At the PET-OMAD-S (machine-learned potential) level, Ba2SnS3 (P-3m1) shows a Voigt–Reuss–Hill shear modulus of 23.96 GPa, a modulus of elasticity (Hill average) of 61.89 GPa, a second-order elastic constant C11 of 79.48 GPa, a second-order elastic constant C12 of 29.58 GPa, a second-order elastic constant C13 of 39.93 GPa and a second-order elastic constant C33 of 67.74 GPa.
According to DFT (PBEsol), triclinic ZnSc2SeTe3 (#1) has a static ε_r of 11.6.
According to rev-vdW-DF2, tetragonal TaPd2Cu (#139) has a volume per atom of 14.6 Å³ per atom.
At the r2SCAN meta-GGA level, MgGa2Se2Te2 (C2) (+2% biaxial strain in the (100) plane) shows an E_strained − E_unstrained of 3.591 meV/atom and a mean in-plane stress σ_∥ (positive = tensile) of 0.958 GPa.
At the DFT (PBEsol) level, LaZnInGa2 (Imm2) shows a formation energy per atom of -0.48 eV atom⁻¹.
According to rVV10, monoclinic InGaBi2S2 (#8) (+1.12% [001]/[010] shear strain) (remark: without LO-TO splitting) has a highest-frequency Γ mode without LO–TO splitting of 260 cm⁻¹.
At the PET-OMAD-S+D3(BJ) (machine-learned potential) level, HfSH2 (R-3m) shows a lowest ω_opt(Γ) (< 0 if imaginary) of 55.87 cm⁻¹.
At the LAK level, half-Heusler ScAuSn (#216) shows a calculated E_gap of 0.39 eV.